Computed values

crystal & case & theory & Bader charge of the Gd atom in charge state -1 [e] \\
\hline
zircon-type hafnium orthosilicate & Gd-on-Hf substitution & r²SCAN & 2.26 \\